| Formula | Symmetry | System | Method | Remark | Result |
|---|---|---|---|---|---|
| tetragonal La$_2$Ag$_3$CuSn$_4$ | P$\bar{4}$m2 | neutral vacant Sn site (site 2 of 3), 30-atom cell | r²SCAN | - | density of states within about 0.4 eV of the Fermi energy 0.407 states/eV per atom |
| tetragonal CaIrGa$_3$ | I4mm | neutral vacant Ga site (5-fold site), 25-atom cell | HSE12 | - | density of states within about 0.4 eV of the Fermi energy 0.364 states/eV per atom |
| tetragonal Fe$_5$Al$_3$B$_2$ | P4/mbm | - | PBEsol+DMFT | - | largest paramagnetic-state d-shell local moment at long times 0.799 μ_B; maximum instantaneous local moment of a d shell 1.823 μ_B |
| orthorhombic NiTeO$_4$ | Imma | neutral Li in an interstitial position, 24-atom cell | HSE | not the ground state; doubtful: the moment doesn't fit the electron count, so bands are partly filled on this k-mesh | computed largest eigenvalue gap in the neighborhood of the Fermi level 1.659 eV; computed E$_{gap}$ (HOMO-LUMO) 0.000 eV; total spin magnetic moment of the cell 8.75 μ_B; largest single-site spin moment (m$_{max}$) 1.732 μ_B |
| trigonal TaRhP | P31m | - | r²SCAN | doubtful: the average over energy may be far from the value at the Fermi level itself, and can even change the other way | density of states within about 0.4 eV of the Fermi energy 0.482 states/eV per atom |
| tetragonal YNiB$_4$ | I4/mmm | neutral vacant Ni site, 24-atom cell | PBEsol+DMFT | - | largest paramagnetic-state d-shell local moment at long times 0.053 μ_B; maximum instantaneous local moment of a d shell 1.064 μ_B |
| trigonal Ir$_2$CoAl(11$\bar{2}$0) | P3m1 | 8.1 Å film | GGA-PBEsol | - | mean nearest-neighbour distance 2.456 Å; vertical distance between the film's topmost and bottommost nuclei 7.034 Å; separation of the closest pair of atoms 2.361 Å |
| LaCu4P3 | P4/mmm | As substituting for P (4-fold site), 1 in 12 | r²SCAN | - | a-axis lattice constant 3.886 Å; c lattice constant 8.428 Å; doped-site bond distance d$_{avg}$, averaged over the 4 nearest neighbours 2.450 Å; per-atom volume change ΔV/V$_0$ 0.747 % |
| trigonal Zr$_6$RuTe$_2$ | P31m | P substituting for Te, 1 in 6 | r²SCAN | - | substitutional energy -0.91 eV |
| trigonal YAgSe$_2$(11$\bar{2}$0) | P$\bar{3}$m1 | 8.0 Å film | mBEEF | - | IP 5.75 eV |
| tetragonal TiTaNb$_2$N$_4$ | P4mm | neutral vacant Ti site, 32-atom cell, from the pure elements | GGA-PBEsol | - | defect formation energy 2.54 eV |
| rhombohedral CsAcS$_2$ | R3m | neutral antisite Ac on the Cs sublattice, 28-atom cell | TASK | doubtful | total spin magnetic moment of the cell 1.993 μ_B |